Mo(110) surface with a 1/2 ML (2×1) oxygen overlayer in threefold sites, N atom (bonded to 3 H, and to Mo of the surface) of intact adsorbed NH3, coverage 0.89 per nm² by r²SCAN ΔSCF on r²SCAN+rVV10 geometries => N 1s binding energy (referenced to the Fermi level, calibrated to one measured line) 400.30 eV
non-crystalline HfO₂ confined between the (001) faces of two TiN electrodes, N atom (bonded to 6 Ti at 2.11 to 2.13 Å; 4.2 Å into the electrode from the electrode's outer plane) in a stack by LAK ΔSCF on r²SCAN geometries (remark: atoms' shifts narrowly missed their lab check; one small model of the interface; the stack has a lower, rebuilt form) => N 1s binding energy relative to the Fermi level, calibrated to one measured line 397.06 eV, N 1s core-level shift (CLS) with respect to the mean line inside the electrode 0.00 eV
bare monoclinic HfO2(-111), N atom (in C2H6N; bonded to 2 C, and to Hf of the surface) of the adsorbed product of the step HfCp(NMe2)3 → Hf(C5H5)(NMe2)2* + NMe2*, coverage 0.76 per nm² by HSE06 ΔSCF on r²SCAN+rVV10 geometries (remark: its lab check passed, but had no case like this; the product may have lower forms) => BE(N 1s) relative to E_vac of the surface prior to adsorption (single-line experimental calibration) 402.13 eV
bare Rh(111) slab, N atom (in C6H18HfN3; bonded to 2 C and Hf, and to Rh of the surface; one of 2 alike) of the adsorbed product of the step Hf(NMe2)4 → Hf(NMe2)3* + NMe2*, coverage 1.01 per nm² by RPBE ΔSCF on r²SCAN+rVV10 geometries (remark: its lab check passed, but had no case like this; the product may have lower forms) => N 1s binding energy (referenced to the Fermi level, calibrated to one measured line) 398.49 eV
hydroxylated α-cristobalite SiO₂(101) (single silanols, 4.9 OH/nm²), N atom (in C6H19N3Sb; bonded to H, 2 C and Sb) of reacted Sb(NMe2)3 (turned into C6H19N3Sb (with H from the slab, on O)), coverage 0.61 per nm² by PBEsol ΔSCF on r²SCAN+rVV10 geometries (remark: its lab check passed, but had no case like this; other products may be lower; less sure, as electrons probably drifted into a level that the hole pulls down) => BE(N 1s) relative to E_vac of the surface prior to adsorption (single-line experimental calibration) 405.89 eV
clean TiN(100), N atom (bonded to N and O, and to Ti of the surface) of intact adsorbed N2O, coverage 0.86 per nm² by r²SCAN ΔSCF on r²SCAN+rVV10 geometries (remark: its lab check passed, but had no case like this; at best metastable, as a reacted form is lower) => N 1s binding energy (referenced to the Fermi level, calibrated to one measured line) 401.21 eV, N 1s binding energy shift relative to the substrate peak 3.99 eV, initial-state term of ΔEB(N 1s) relative to the substrate line 3.33 eV, final-state relaxation term in BE(N 1s) − BE(substrate N 1s) 0.66 eV
Ru(0001), with a full layer of H in fcc hollows, N atom (in C10H31N5Ta, which has no bond to the surface; bonded to 2 C and Ta; N-C 1.44 to 1.45 Å, N-Ta 2.02 Å) of reacted Ta(NMe2)5 (turned into C10H31N5Ta (with H from the slab, with no bond to the surface)), coverage 0.99 per nm² by PBEsol ΔSCF on r²SCAN+rVV10 geometries (remark: its lab check passed, but had no case like this; other products may be lower; the hole is probably overscreened in this small cell; a charge-transfer final state, so the main line may lie higher) => N 1s binding energy (referenced to the Fermi level, calibrated to one measured line) 399.53 eV
bare cubic TaN(100), distorted, surface N atom (bonded to 4 Ta, and to Si of the adsorbate; 0.3 Å above the adsorbate-free surface's top heavy atom) beside reacted SiCl4 (split into Si (on N) and 4 × Cl (on Ta)), coverage 0.65 per nm² by r²SCAN ΔSCF on r²SCAN+rVV10 geometries (remark: its lab check passed, but had no case like this; the thin slab distorts; the surface is metastable, as it has a lower form; the slab is probably too thin, so it may be 0.4 eV off; other products may be lower) => N 1s binding energy (referenced to the Fermi level, calibrated to one measured line) 397.70 eV, N 1s binding energy shift relative to the substrate peak -0.72 eV, initial-state term of ΔEB(N 1s) relative to the substrate line -0.93 eV, final-state relaxation term in BE(N 1s) − BE(substrate N 1s) 0.21 eV
(0001) surface of β-Si₃N₄ with OH and NH coverages of 6.0 and 6.0 nm⁻², surface N atom (bonded to 3 Si; 1.2 Å below the surface's top heavy atom; one of 3 alike) by PBEsol ΔSCF on r²SCAN+rVV10 geometries (remark: its lab check passed, but had no case like this; the surface is metastable, as it has a lower form) => N 1s BE (vs. E_vac, one-point calibration to experiment) 403.10 eV, N 1s binding energy shift relative to the substrate peak 0.18 eV
AlN(101̄0) with 1 ML of OH on Al and 1 ML of H on N (1 ML = one per top-layer atom of that element), surface N atom (bonded to 4 Al; 2.6 Å below the surface's top heavy atom; one of 6 alike) by r²SCAN ΔSCF on r²SCAN+rVV10 geometries (remark: its lab check passed, but had no case like this; the surface is metastable, as it has a lower form) => N 1s BE (vs. E_vac, one-point calibration to experiment) 401.86 eV, N 1s binding energy shift relative to the substrate peak 0.08 eV, initial-state term of ΔEB(N 1s) relative to the substrate line -0.11 eV, final-state relaxation term in BE(N 1s) − BE(substrate N 1s) 0.19 eV
clean RuAl(110), N atom (bonded to 2 C and Si, and to Ru of the surface; one of 2 alike) of intact adsorbed SiMe2(NMe2)2, coverage 1.00 per nm² by RPBE ΔSCF on r²SCAN+rVV10 geometries (remark: its lab check passed, but had no case like this; the hole is probably overscreened in this small cell) => N 1s binding energy (referenced to the Fermi level, calibrated to one measured line) 399.65 eV
bare W(110) slab, N atom (in C6H17N3Si; bonded to 2 C and Si, and to W of the surface; N-C 1.47 to 1.48 Å, N-Si 1.85 Å, N-surface W 2.31 Å) of reacted SiH(NMe2)3 (split into C6H18N3Si (on W) and H (on W)), coverage 0.88 per nm² by r²SCAN ΔSCF on r²SCAN+rVV10 geometries (remark: its lab check passed, but had no case like this; other products may be lower) => N 1s binding energy (referenced to the Fermi level, calibrated to one measured line) 399.10 eV
bare CoSi2(111), ending in a Si-Co-Si trilayer, N atom (bonded to 3 Si of the surface) of adsorbed atomic N, coverage 0.91 per nm² by r²SCAN ΔSCF on r²SCAN+rVV10 geometries (remark: its lab check passed, but had no case like this; a bond of the surface opens) => N 1s binding energy (referenced to the Fermi level, calibrated to one measured line) 396.52 eV
gaseous 1,3-diisopropyltriazene (Htriaz), N atom (bonded to 2 N), isolated molecule by HSE06 ΔSCF on r²SCAN+rVV10 geometries => N 1s BE (vs. E_vac, one-point calibration to experiment) 406.57 eV, N 1s BE shift from N with 3 bonded H neighbors in NH₃ vapor 1.05 eV
bare (001) surface of C54-TiSi₂, N atom (bonded to N, and to Si and 2 Ti of the surface; one of 2 alike) of intact adsorbed N2, coverage 0.64 per nm² by r²SCAN ΔSCF on r²SCAN+rVV10 geometries (remark: its lab check passed, but had no case like this; the thin slab distorts; the surface is metastable, as it has a lower form; a bond of the surface opens) => N 1s binding energy (referenced to the Fermi level, calibrated to one measured line) 398.09 eV
Ir(111) slab with a p(2×2) array of O adatoms in threefold fcc positions (¼ monolayer), N atom (in C6H19N3Si; bonded to H, 2 C and Si) of reacted SiH(NMe2)3 (rearranged), coverage 0.98 per nm² by r²SCAN ΔSCF on r²SCAN+rVV10 geometries (remark: its lab check passed, but had no case like this; other products may be lower; the hole is probably overscreened in this small cell) => N 1s binding energy (referenced to the Fermi level, calibrated to one measured line) 400.78 eV
OH/H-terminated Si(100)-(2×1) (one of each per dimer, all OH on the same side of the dimer row), N atom (bonded to 3 Si of the surface) of reacted NF3 (split into N (on Si) and 3 × F (on Si)), coverage 0.85 per nm² by PBEsol ΔSCF on r²SCAN+rVV10 geometries (remark: other products may be lower) => BE(N 1s) relative to E_vac of the surface prior to adsorption (single-line experimental calibration) 401.60 eV
hydroxylated monoclinic ZrO₂ (1̄11) facet with 4.5 μ-OH groups per nm², N atom (in C11H24HfN3; bonded to 2 C and Hf; N-C 1.43 to 1.44 Å, N-Hf 2.10 Å) of reacted HfCp(NMe2)3 (turned into C11H24HfN3 (with H from the slab, on O)), coverage 0.75 per nm² by r²SCAN ΔSCF on r²SCAN+rVV10 geometries (remark: its lab check passed, but had no case like this; other products may be lower) => BE(N 1s) relative to E_vac of the surface prior to adsorption (single-line experimental calibration) 402.02 eV
clean GaN(101̄0) by r²SCAN ΔSCF on r²SCAN+rVV10 geometries (remark: its lab check passed, but had no case like this) => N 1s core-level binding energy of an interior atom about 5 Å below the surface (relative to vacuum, calibrated against one experimental peak) 401.79 eV
amorphous Al₂O₃ surface at a coverage of 7.2 OH per nm², N atom (bonded to 2 C and Mo; accepting an H bond from O; one of 2 alike) of intact adsorbed Mo(NMe2)4, coverage 0.90 per nm² by r²SCAN ΔSCF on r²SCAN+rVV10 geometries (remark: its lab check passed, but had no case like this; one small patch, and a learned potential made the glass; the surface is metastable, as it has a lower form; at best metastable, as a reacted form is lower) => BE(N 1s) relative to E_vac of the surface prior to adsorption (single-line experimental calibration) 403.38 eV
amorphous InGaZnO₄ surface at a coverage of 6.9 OH per nm², N atom (bonded to 2 C and Si, and to Ga of the surface) of intact adsorbed SiH3(NMe2), coverage 0.86 per nm² by PBEsol ΔSCF on r²SCAN+rVV10 geometries (remark: its lab check passed, but had no case like this; one small patch, and a learned potential made the glass; the surface is metastable, as it has a lower form; partly dissociated, with a bond stretched by over 18%) => BE(N 1s) relative to E_vac of the surface prior to adsorption (single-line experimental calibration) 403.74 eV
clean NiAl(110), N atom (bonded to 2 C and Sn) of intact adsorbed Sn(NMe2)4, coverage 1.08 per nm² by RPBE ΔSCF on r²SCAN+rVV10 geometries (remark: its lab check passed, but had no case like this; partly dissociated, with a bond stretched by over 18%; the hole is probably overscreened in this small cell; a charge-transfer final state, so the main line may lie higher) => N 1s binding energy (referenced to the Fermi level, calibrated to one measured line) 398.09 eV
HfO₂/nitrided-SiO₂ gate stack on Si(001), N atom (bonded to 1 Si at 1.69 Å and 3 Hf at 2.05 to 2.65 Å; 0.4 Å into the amorphous SiO2 from the SiO2/HfO2 interface nearest the channel's lower face) in a stack by PBEsol ΔSCF on HSE06 geometries (remark: atoms' shifts narrowly missed their lab check; one small model of the interface; a final state kept from drawing electrons into an empty level) => binding energy of the nitrogen 1s core level with respect to the top of the silicon valence band, calibrated on one measured line 396.86 eV